First-principles data

| formula | case | theory | remark | result |
|---|---|---|---|---|
| [WO2F2(OH)2]²⁻ + HF ⇌ [WO2F3(OH)]²⁻ + H2O in water | - | DLPNO-CCSD(T)/CBS//B3LYP-D4 plus ωB97M-V/SMD solvation with no outer waters | not checked against measurements, and ωB97M-V/SMD's mean absolute error on binding constants is 8.1 log units | log10 of the equilibrium constant at 25 °C 8.4 |
| reaction of [CrO2F(OH)] with HF in water to give [CrO2F2] and H2O | - | ωB97M-V/SMD//B3LYP-D4 with no outer waters | not checked against measurements, and ωB97M-V/SMD's mean absolute error on binding constants is 8.1 log units | log10 of the equilibrium constant at 25 °C -1.8; standard Gibbs energy of reaction at 25 °C 10.0 kJ/mol |
| reaction of [Ti(OH)4(H2O)2] with C8H6O4 in water to give [Ti(C8H5O4)(OH)3(H2O)2] and H2O | ligand, in any protonation state: phthalate | ωB97M-V/SMD//B3LYP-D4 with no outer waters | not checked against measurements, and ωB97M-V/SMD's mean absolute error on binding constants is 8.1 log units | log10 of the equilibrium constant at 25 °C 5.8; standard Gibbs energy of reaction at 25 °C -32.9 kJ/mol |
| reaction [SnCl3(OH)(H2O)2] + Cl⁻ + H⁺ ⇌ [SnCl4(H2O)2] + H2O in aqueous solution | - | LC-ωPBE-D3(BJ)/SMD//B3LYP-D4 with no outer waters and a literature proton hydration energy | not checked against measurements, and ωB97M-V/SMD's mean absolute error on binding constants is 8.1 log units | log10 of the equilibrium constant at 25 °C 8.2 |
| aqueous complexation reaction [TiO(H2O)5]2+ + C2H4O2 = [TiO(C2H4O2)(H2O)4]2+ + H2O | ligand, in any protonation state: acetate | ωB97M-V/SMD//B3LYP-D4 with 12 explicit outer waters plus a DLPNO-CCSD(T) correction found without them | not checked against measurements, and ωB97M-V/SMD's mean absolute error on binding constants is 1.8 log units | log10 of the equilibrium constant at 25 °C -1.3 |
| reaction of [Ge(OH)4] with C2H6O2 in water to give [Ge(C2H5O2)(OH)3] and H2O | ligand, in any protonation state: ethylene glycol | ωB97M-V/SMD//B3LYP-D4 with 12 explicit outer waters | not checked against measurements, and ωB97M-V/SMD's mean absolute error on binding constants is 1.8 log units | log10 of the equilibrium constant at 25 °C -0.3; standard Gibbs energy of reaction at 25 °C 2.0 kJ/mol |
| aqueous equilibrium [Sb(OH)4]⁻ + C4H6O6 ⇌ [Sb(C4H3O6)(OH)]⁻ + 3 H2O | ligand, in any protonation state: L-tartrate | r²SCAN-D4/SMD//B3LYP-D4 with no outer waters | not checked against measurements, and ωB97M-V/SMD's mean absolute error on binding constants is 8.1 log units | log10 of the equilibrium constant at 25 °C 14.9 |